compound	system	method	remark	difference of the Hf 4f binding energy from that of gaseous HfF4 (the solid's counted from the Fermi level, and the gas's from the vacuum level) [eV]
monoclinic HfO2(001) sandwiched between TiN(111) electrodes	Hf atom (bonded to 6 O at 1.99 to 2.36 Å; 2.7 Å into the monoclinic HfO2(001) from the electrode's outer plane) in a stack	PBEsol ΔSCF on r2SCAN geometries	atoms' shifts narrowly missed their lab check; one small model of the interface; a final state screened by an electron from the metal, up to 1 eV under the poorly screened one; the oxide's binding energies are probably too high	-8.75